With PBE+D3(BJ), we obtain for MgSnO2 (P4mm) a total energy with respect to the Imma-ordered phase of 24.34 meV/atom.